DFT results

Crystal, Symmetry, System, Method, Remark, Result
Cs3MgInSn3, Pnma, (021) surface, r2SCAN meta-GGA, may be polar, surface energy γ 0.25 J m⁻²
LiNd2RuO6, P21/c, (011) face, r2SCAN meta-GGA, may be polar, surface energy γ 1.25 J m⁻²
Fe3Al, Fm-3m, (100) face, r2SCAN meta-GGA, -, surface energy γ 2.19 J m⁻²
K4Si2(OH)F11, P212121, (012) face, r2SCAN meta-GGA, -, surface energy γ 0.23 J m⁻²
CaYFe4Si4, P4/mmm, -, GGA-PBEsol, the magnetic order is undecided, maximum local magnetic moment 0.46 Bohr magnetons; saturation magnetization 0.15 T; absolute DOS spin polarization at EF 48 %; energy gain of the FM state over the most stable alternative spin configuration 3 meV per magnetic atom
MgAl2TiO6, Pna21, -, r2SCAN+rVV10, -, calculated direct band gap 3.89 eV
Ti2CuZn3, P63/mmc, -, r2SCAN meta-GGA, -, total magnetic moment per atom 0.48 Bohr magnetons per atom
FeNi, Pmma, (001) surface, r2SCAN meta-GGA, -, surface energy γ 2.12 J m⁻²
SrGaSn5, Cm, -, r2SCAN meta-GGA, -, enthalpy of formation -0.23 eV per atom
SrB2O3(OH)2, P21, -, r2SCAN+rVV10, -, bulk modulus B0 91 GPa
Cu4I3Br, Cm, -, the RPA on formation and cohesion (on r2SCAN's orbitals), -, cohesive energy in the random-phase approximation 2.50 eV per atom; RPA energy of formation ΔEf -0.29 eV per atom
Y2Ni2O5, Pna21, -, r2SCAN+U, -, crystal density 5.33 g/cm3; formation energy with respect to competing phases 125 meV per atom
GeTc2O6, Pbcn, -, HSE06 hybrid DFT, -, maximum local magnetic moment 1.65 Bohr magnetons; saturation magnetization 0.00 T; energy gain of the FM state over the most stable alternative spin configuration -113 meV per magnetic atom
CaCu5-type GdFe5, P6/mmm, -, r2SCAN meta-GGA, -, crystal density 7.98 g/cm3; formation energy with respect to competing phases 4 meV per atom; cohesion energy 4.55 eV per atom; total DOS at the Fermi energy 0.72 per eV per atom
Ca2Cu2Te3, C2/m, -, r2SCAN meta-GGA, -, V/N 26.8 Å3/atom
Sr7LaTi6V2N16, P4mm, -, r2SCAN meta-GGA, -, bulk modulus B0 135 GPa
CaTa2S6, P21/c, no spin, r2SCAN meta-GGA, -, enthalpy of formation -1.35 eV per atom
SrCuC, P-1, -, r2SCAN meta-GGA, -, V/N 17.6 Å3/atom
Au2ZrTiO5, R-3m, -, r2SCAN+U, -, enthalpy of formation -2.25 eV per atom
CaSn(CO3)2, P21/c, -, r2SCAN meta-GGA, -, enthalpy of formation -1.92 eV per atom
Ge5Si3O16, C2, -, r2SCAN meta-GGA, -, bulk modulus B0 20 GPa
PtAu2ZrO5, Pnma, -, r2SCAN meta-GGA, -, enthalpy of formation -1.42 eV per atom
Cu5FeSc4Al2O13, P-6m2, -, r2SCAN+U, -, V/N 11.8 Å3/atom
Mn3NiSi4, R3, -, r2SCAN meta-GGA, -, total magnetic moment per atom 0.65 Bohr magnetons per atom